Formula & Symmetry & Case & Method & Remark & Result \\
\hline
Sc6MgRu5 & Immm & - & r2SCAN & - & ρ 6.49 g/cm³; energy relative to the most stable decomposition products 11 meV per atom; cohesive energy E_c 5.30 eV atom⁻¹; DOS at the Fermi level 0.57 per eV per atom \\
SrZnOSe & P63mc & - & r2SCAN & - & computed E_gap 2.63 eV \\
SiSe & Cmcm & (010) surface & r²SCAN+D4 & - & ionization potential 4.59 eV \\
Ca3Al2Sb4 & Pnnm & (110) surface plane & r2SCAN & - & surface energy 0.57 J/m2 \\
ZnAlBS4 & I-4 & - & r²SCAN+rVV10 & - & atomic volume 18.5 A^3/atom \\
ordered Li2Ge1.5Si0.5O5 & P1 & - & r2SCAN & - & atomic volume 12.4 A^3/atom \\
Sr2Hf7O16 & R-3 & temperature: 300, mass of: Sr, mass: 137.3 & Boltzmann equation in r²SCAN, with Sr's mass set to 137.3 & - & average lattice thermal conductivity at room temperature (BTE, r2SCAN) with the atomic mass of one element changed 5.89 W/(m·K); lattice thermal conductivity along the most conductive direction at room temperature (BTE, r2SCAN, atomic mass of one element changed) 6.73 W/(m·K); κ_lat along the lowest-conductivity axis (T = 300 K, BTE, r²SCAN, mass of one atomic species changed) 5.47 W/(m·K); lattice thermal conductivity anisotropy κ_max/κ_min at room temperature with one element's mass changed (BTE, r2SCAN) 1.23; κ_lat (avg., isotopically pure, 300 K, r2SCAN-BTE, mass of one element modified) 5.90 W/(m·K); mean fractional linewidth ⟨Γ/ω⟩ at room temperature from the phonon BTE (r2SCAN, one element assigned a different mass) 2.38 % \\
Tl2S3 & Cc & - & HSE06 & - & computed E_gap 1.22 eV \\
Bi2TeS2 & R3m & - & HSE06+D3 & - & atomic volume 26.9 A^3/atom \\
RaTi6O13 & P-1 & - & r²SCANh, of the electrons alone, at long wavelengths & - & double refraction 0.081; refractive index 2.291 \\
Cu2MnSiS4 & I-4 & - & r2SCAN & - & maximum longitudinal piezoelectric strain coefficient 2.5 pC/N; e_33,max 0.18 C/m²; highest e31,f of a substrate-clamped film 0.22 C/m²; hydrostatic charge constant (d_h) 0.0 pC/N; maximum shear-mode piezoelectric charge coefficient 4.7 pC/N \\
Nb3Al2 & P4/mbm & - & r2SCAN & - & ρ 6.46 g/cm³; energy relative to the most stable decomposition products 36 meV per atom; cohesive energy E_c 5.63 eV atom⁻¹; DOS at the Fermi level 0.37 per eV per atom \\
AgInSnSe4 & I-4 & - & HSE06 & - & smallest vertical energy difference, up to 5 eV, between the electron band and the next band near the conduction band edge in HSE06 1.66 eV \\
ScTi2N3 & P-3m1 & - & r2SCAN & - & electrical resistivity of a square nanowire 8 nm wide at room temperature (r2SCAN) 34.9 micro-ohm cm \\
ordered Sc0.25Al0.75N & Amm2 & - & Boltzmann equation in r²SCAN & - & wave-like tunneling fraction of the lattice thermal conductivity at room temperature from the Boltzmann transport equation with r2SCAN 0.00 %; lattice thermal conductivity anisotropy ratio κ_max/κ_min at room temperature (BTE, r2SCAN) 1.67; κ_lat along the lowest-conductivity axis (T = 300 K, r²SCAN) 70.0 W/(m·K); mean ratio of phonon line width to phonon frequency at room temperature (DFT-BTE, r2SCAN) 0.30 %; BTE-calculated mean phonon thermal conductivity κ_ph at room temperature using the r²SCAN functional 86.57 W/(m·K) \\
CaGeN & C2/m & (13-1) surface & r2SCAN & - & ionization potential 2.91 eV \\
In2MoO6 & P42/mnm & - & HSE06 & - & computed min. direct gap 2.40 eV; computed band gap including spin-orbit coupling 2.40 eV; ρ 6.37 g/cm³ \\
CdAlAsSe & R3m & - & r²SCAN's bands fitted to HSE06's (with spin-orbit coupling) & - & band gap used in the calculation (HSE06 with spin-orbit coupling) 2.04 eV \\
AgAlSeS & Cc & - & derived from AMSET without the carriers' screening of phonons (r²SCAN's bands fitted to HSE06's, with spin-orbit coupling), and from the phonons' Boltzmann equation (r²SCAN+rVV10) & - & peak n-type ZT at 600 K with the lattice thermal conductivity scaled from 300 K 0.5 \\
Ir5Sn7 & I4mm & - & r2SCAN & - & ρ 12.44 g/cm³; energy relative to the most stable decomposition products 3 meV per atom; cohesive energy E_c 5.14 eV atom⁻¹; DOS at the Fermi level 0.35 per eV per atom \\
YBeBi & Cmcm & - & r²SCAN+rVV10 & - & E_f -0.32 eV atom⁻¹ \\
Na2ReBr6 & P21/c & - & r²SCAN+rVV10 & - & atomic volume 27.2 A^3/atom \\
ordered Mg0.5Zn0.5Ag & Fm-3m & - & phonons alone in r²SCAN, at 300 K & - & r2SCAN electron mean free path at room temperature 19.2 nm \\
SnAsTe3 & R3m & - & r²SCAN, for the best-conducting or the mean polarisation & above a zero of ε1 at 0.47 eV that is too damped to count & lowest plasmon energy ħω_p (highest-conductivity or averaged polarization) 16.83 eV \\
NbSe5 & C2/m & spin-unpolarized & rev-vdW-DF2 & - & atomic volume 23.5 A^3/atom \\
Y3SbO7 & Cmcm & - & r2SCAN & - & κ_ph,a (300 K, r2SCAN BTE) 1.98 W/(m·K); lattice contribution to the thermal conductivity along b at room temperature (Boltzmann transport, r2SCAN meta-GGA) 1.83 W/(m·K); κ_ph ∥ c (300 K, BTE, r2SCAN) 3.10 W/(m·K); cutoff MFP giving half of the total lattice thermal conductivity at room temperature by the BTE with the r2SCAN meta-GGA 7.9 nm; r2SCAN-BTE orientationally averaged lattice thermal conductivity at room temperature in the isotopically pure limit 2.31 W/(m·K); four-phonon contribution to the total scattering rate of heat-carrying phonons at room temperature (BTE, r2SCAN) 21.0 % \\
CaCu3Ga2 & P6/mmm & (21-32) surface plane & r2SCAN & - & surface energy 1.14 J/m2 \\
spinel ZnMn2O4 & - & start: r²SCAN & DFT (r²SCAN) & - & starting DFT (r2SCAN) gap for G0W0 1.31 eV \\
MgFeCrO4 & P4122 & - & r²SCAN+U & - & B_0 192 GPa \\
Sc3Pd5 & Cmmm & - & r2SCAN & - & atomic volume 16.8 A^3/atom \\
ZrTi2N2 & P-3m1 & - & r2SCAN & the magnetic order is undecided & site magnetic moment (max.) 0.11 μ_B; volume magnetization μ_0M 0.07 T; magnitude of the spin polarization at the Fermi level 12 %; energy of the lowest non-ferromagnetic order relative to the ferromagnetic state 2 meV per magnetic atom \\
LaCrSbO6 & Cc & - & Boltzmann equation in r²SCAN+U & - & relative contribution of phonon coherences to the lattice thermal conductivity at room temperature (BTE, r2SCAN+U) 7.83 %; r2SCAN+U average phonon linewidth-to-frequency ratio at room temperature 1.8 % \\